We ran r²SCAN on Au on Al's site at the Sb core of the 30° Shockley partial in AlSb (F-43m) (Burgers vector 1/6⟨112⟩, line along ⟨110⟩, glide plane (111), core structure: glide set, with its core atoms paired along the line, one defect per 17.5 Å of line) and found that its distance between gold and its closest atom in the bulk, charge -2 is 2.67 angstrom and its q_Löwdin(Au), bulk, defect charge -2 is 0.51 e. When an excess Au atom in non-crystalline HfO$_2$ (charge state +3, ground-state site in each structural model, averaged over models) is calculated with r²SCAN (remark: this method missed its lab check; a learned potential made the glass), the d$_{min}$(Au–X), X = any neighbouring atom is 1.94 angstrom.